Simulation summary

CHGNet 0.3.0 (machine-learned potential) gives ZnNi2O4 (Fd-3m) a volume of 10.3 Å³/atom.
PBE0 gives Pb2SnTiO6 (P4/mmm) a theoretical band gap of 3.78 eV.
GGA-PBEsol gives Bi2Se (P-3m1) ((10-10) biaxial strain, ε = -1.2%) a volume of 29.7 Å³/atom.
GGA-PBE predicts that Mg3CuO4 (P2/m) has an energy of formation of -2.10 eV/atom.